Computed values

We ran DD-PBE0 on HSE06 geometries on Ga on the Al site adjacent to Ca on the Al site in α-Al2O3 (R-3c) (charge 0, spin 1/2, about C1 symmetry, nucleus: Ca with 6 O at 2.08 to 2.32 Å, part of the defect, 4.13 Å from the atom with the most spin) and found that its eQV_zz/h for ⁴³Ca is -4.78 MHz and its integrated spin magnetization in the atom's Voronoi volume is 0.011 electrons.
We ran HSE on a substitutional Pt atom in cubic diamond (C) (charge -2, spin 1, about C3v symmetry, nucleus: C with 4 C at 1.51 to 1.55 Å, 4.01 Å from the atom with the most spin, mean of 3 alike) (remark: the ground state is unsure) and found that its ¹³C hyperfine A-tensor eigenvalue closest to zero is 8.55 MHz, its ¹³C hyperfine tensor eigenvalue with the second-largest absolute value is 8.62 MHz, its largest-magnitude principal component of the carbon-13 HFC tensor is 11.1 MHz and its core-polarization contribution to the ¹³C isotropic hyperfine coupling constant is -0.59 MHz.
When an O vacancy with added Cl near the interface of nitrided SiO2 on the polar faces of 4H-SiC (interface 1, 4H-SiC(0001) (Si face) against nitrided a-SiO2, site 0.9 Å into the SiO2) is calculated with TASK (remark: one site in one model; one charge is only metastable; the same calculation in HSE06 missed its lab check), the ε(0/-1) − E_VBM, 4H-SiC is 3.10 eV.
When vanadium on the Ga site in beta-Ga2O3 (charge 0, spin 1, on the Ga site with 6 O at a mean 2.00 Å, about Cs symmetry, nucleus: Ga with 6 O at 1.94 to 2.08 Å, 3.05 Å from the atom with the most spin, mean of 2 alike) is calculated with HSE (remark: the isotropic part lacks core polarization), the A_iso(⁶⁹Ga) is 42.4 MHz and the Ga-69 dipolar hyperfine constant A_dip (A∥ = A_iso + 2A_dip) is 0.99 MHz.
When Co diffusing by the vacancy mechanism in ZrSi2 (Cmcm) (on Zr's site, paired with a Zr vacancy, axes c < a < b) is calculated with RPBE on r²SCAN geometries (remark: not checked against measurements), the binding energy of the solute–vacancy pair (positive values mean binding) is 0.66 eV.
When thermal ALD of Co on Co(0001) from Co(Me-amd)2, then O2, then CH3OH (doses: 10 Pa for 2 s then 100 Pa for 10 s then 100 Pa for 10 s, with 5 s purges, Me-amd: N,N'-dimethylacetamidinate) is calculated with a mean-field microkinetic model on r²SCAN+rVV10//rev-vdW-DF2 (worse than guessing on published processes) (remark: this model missed its lab check; the model has no sink for the precursor's carbon, so any that stays limits growth; the precursor may be bound too weakly, as this method favours another spin; saturation is unsure, as dense layers rebuild the surface; self-limited growth), the net GPC (Co, 400 °C) is 0.35 atoms/nm².
We ran LC-ωPBE-D3(BJ)/SMD//B3LYP-D4 on the Si-Cl cleavage reaction between the HF2⁻ anion and halogen-etched silicon in aqueous media (cluster model: Si(SiH3)3-Cl) (1 M etchant, 6 more waters treated explicitly, associative channel) (remark: this method missed its lab check; no saddle was found, so a constrained structure stands in for it) and found that its Gibbs free energy of the first transition state (Si-F bond formation and H transfer) relative to the separated reactants at 25 °C is 44.2 kJ/mol and its Gibbs free energy of TS2 (Si–Cl bond cleavage) relative to the separated reactants at 25 °C is 4.7 kJ/mol.
When Al(111)-supported Mn2 cluster (lowest-energy geometry found, no chemical reaction with the support) is calculated with RPBE (remark: the same calculation in r2SCAN+rVV10 missed its lab check; rests on an intact structure that is metastable against reacting with the surface; its magnetic state differs between methods), the island binding energy per atom with respect to well-separated adatoms (> 0 if bound) is 0.26 eV, the energy cost of splitting off one atom as an isolated adatom is 0.52 eV and the average energy per atom needed to remove all atoms of the cluster from the surface to vacuum as free atoms is 2.11 eV.
We ran PBEsol on HSE06 geometries on Ca on Al's site next to Hf on Al's site in wurtzite AlN (P63mc) (charge -1, spin 1/2, about C1 symmetry, nucleus: Hf with 5 N at 2.01 to 2.89 Å, part of the defect and with the most spin) and found that its integrated spin magnetization in the atom's Voronoi volume is 0.258 electrons.
When the sublimation 1/2 Ti2(iPr-amd)2Cl6(s) → TiC8Cl3H17N2(g) (P21/c molecular crystal with 2 formula units in the primitive unit cell) is calculated with r²SCAN+rVV10//rev-vdW-DF2 (remark: the same calculation in rev-vdW-DF2 missed its lab check on differences between like compounds), the magnitude of the static lattice energy (vibrations neglected) is 125.9 kJ/mol and the enthalpy of sublimation at 298 K is 121.8 kJ/mol.
We ran HSE06 at r²SCAN's lattice on Sc on the Si site adjacent to F on the C site in 4H-SiC (P63mc) (4H polytype, charge -1, C1 symmetry, atom: the defect's F, with 1 Si and 1 Sc as neighbours) and found that its Einstein frequency along the stiffest axis (all other atoms fixed) is 743 cm-1.
When an O atom (bonded to 3 Ga; 2.82 Å from the defect) at an O vacancy (charge +2; the missing O was bonded to 1 In and 3 Ga; nearest metals Ga at 2.1 Å, Ga at 2.2 Å, Ga at 2.3 Å, In at 2.5 Å and Ga at 3.1 Å) in amorphous In-Ga-Zn-O (In:Ga:Zn = 1:4:1) is calculated with r²SCAN (remark: such values missed their lab check; a learned potential made the glass; includes a lasting rearrangement of the glass), the ¹⁷O C_Q is 5.89 MHz and the EFG asymmetry parameter η is 0.71.